Computed values

[DFT (r2SCAN)] FeP4 [C2221]: Bader volume averaged over Fe sites = 10.0 Å3, Bader volume averaged over P sites = 15.1 Å3
[r²SCAN shifted to the HSE06 gap] cubic MgLiAs [F-43m]: α at 589 nm (direct transitions only) = 0.00 per μm, limiting efficiency of a 0.5-micrometre-thick solar cell based on the direct absorption spectrum = 8.4 %
[r²SCAN+U] tetragonal NpAg3F8 [I4/mmm]: Bader volume averaged over Ag sites = 17.4 Å3, Bader volume averaged over Np sites = 15.3 Å3, Bader volume averaged over F sites = 13.1 Å3
[DFT (r2SCAN)] orthorhombic ZnAuCaBa [Amm2]: occupation n_5p per Ba atom = 6.0, barium 5p band centre (filled states only, Fermi level at zero) = -14.14 eV, occupation n_5d per Au atom = 9.8, gold 5d band centre (filled states only, Fermi level at zero) = -4.70 eV, occupation n_3d per Zn atom = 10, zinc 3d band centre (filled states only, Fermi level at zero) = -7.49 eV
[r²SCAN+rVV10] monoclinic SmPm2K3Te6 [C2/m]: energy offset between the first and second valence bands = 0.00 eV
[r²SCAN+rVV10] C22H20N2O18U2 [P-1]: electron effective mass me* at 6° from a = 9.3 m_0, effective electron mass at 12° to the b* axis = 28 m_0
[DFT (r2SCAN)] orthorhombic In5Pd6Zr [Immm]: avg. Bader charge (Zr) = 1.74 e, avg. Bader charge (Pd) = -0.73 e, avg. Bader charge (In) = 0.53 e
[r²SCAN+rVV10] trigonal PaTlKI6 [P-31c]: occupation n_5f per Pa atom = 1.8, centroid of the occupied Pa 5f PDOS (E_VBM = 0) = -0.91 eV, occupation n_5p per I atom = 5.3, centroid of the occupied I 5p PDOS (E_VBM = 0) = -2.53 eV